Simulation summary

BN in F-43m, No. 216, B-site Be, in the q = -1 charge state by HSE → nearest-neighbor Be–N distance (4 N atoms) 1.64 angstrom, harmonic beryllium–nitrogen stretch constant for the 4 closest nitrogen atoms 10.0 eV/Å²